| Formula | Symmetry | Case | Method | Remark | Energy of formation [eV] |
|---|---|---|---|---|---|
| ordered In0.25Ga0.75As | Pm | neutral indium interstitial, 32-atom host supercell, chemical potentials taken from the elemental phases | DFT-LDA | doubtful: it includes the strain energy of another functional's geometry | 1.98 |
| Sn3SiGe4 | Amm2 | neutral Ge-on-Sn antisite (next to 2 Ge and 2 Sn), 32-atom cell, from the pure elements | r²SCAN+D3(BJ) | - | -0.24 |
| BaP2O4H4 | Ccce | neutral copper at an interstitial site, 44-atom host supercell, chemical potentials taken from the elemental phases | MS-B86bl | doubtful: it includes the strain energy of another functional's geometry | 4.11 |
| BaCu2GeS4 | P3_121 | neutral copper vacancy, 24-atom host supercell, chemical potentials taken from the elemental phases | DFT (PBEsol) | - | 0.88 |
| MgHgTe2 | P-4m2 | neutral Mg vacancy, 32-atom cell, from the pure elements | PBEsol+D3 | doubtful | 2.96 |
| HfCoGe | P4/nmm | neutral germanium vacancy, 24-atom host supercell, chemical potentials taken from the elemental phases | r²SCAN-L | doubtful: it includes the strain energy of another functional's geometry | 3.15 |
| SrAu2In | P6_3/mmc | neutral gold vacancy, 32-atom host supercell, chemical potentials taken from the elemental phases | r²SCAN+SOC | doubtful: it includes the strain energy of another functional's geometry | 0.82 |
| LiNb4O6 | Pmmm | neutral niobium vacancy (site 1 of 3), 33-atom host supercell, chemical potentials taken from the elemental phases | PET-OMAD-S (machine-learned potential) | - | 2.62 |
| BaBiO3 | R3 | neutral Bi vacancy (site 1 of 2), 30-atom cell, from the pure elements | r2SCAN meta-GGA | doubtful: it includes the strain energy of another functional's geometry | 6.37 |
| AuAg2Sn | P4/mmm | neutral Ag vacancy, 32-atom cell, from the pure elements | DFT (PBEsol) | - | 0.37 |
| ordered Ba0.75Sr0.25Au | Im-3m | neutral strontium on the barium site, 32-atom host supercell, chemical potentials taken from the elemental phases | MACE-MPA-0 (machine-learned potential) | - | -0.08 |
| MgRuCoGe | F-43m | neutral germanium on the ruthenium site, 32-atom host supercell, chemical potentials taken from the elemental phases | vdW-DF3-opt2 | - | 1.29 |
| In2Ga3Al2N7 | Cm | neutral nitrogen vacancy (next to 3 Ga and 1 In), 42-atom host supercell, chemical potentials taken from the elemental phases | DFT (PBEsol) | - | 2.93 |
| TaRh | P4/nmm | neutral oxygen at an interstitial site, 32-atom cell, Rh-rich growth conditions | DFT (PBEsol) | - | -2.40 |
| IrNiCu2Al4 | Cmm2 | neutral nickel vacancy, 32-atom host supercell, chemical potentials taken from the elemental phases | r2SCAN meta-GGA | - | 1.85 |
| MnWO4 | Cmcm | neutral Mn vacancy, 36-atom cell, from the pure elements | r2SCAN meta-GGA | not the ground state | 3.70 |